Simulation summary

NO on acac-precovered Mo(110) (2.3 acac/nm²) (1.75 nm² cell, acac: acetylacetonate) was studied in RPBE//rev-vdW-DF2 (remark: the same calculation in rev-vdW-DF2 missed its lab check on clean surfaces; the layer has a lower arrangement that the search missed; the clean surface's cell may differ in width), where its adsorption energy difference from the bare surface (positive if weaker) equals 0.40 eV.

Within rev-vdW-DF2, atomic H adsorbed on Ru(10-15) precovered with 1.8 dmpd per nm² (1.69 nm² cell, dmpd: 2,4-dimethylpentadienyl) (remark: this method missed its lab check on clean surfaces; the clean surface's cell may differ in width) is found to have an adsorption energy difference from the bare surface (positive if weaker) of -0.01 eV.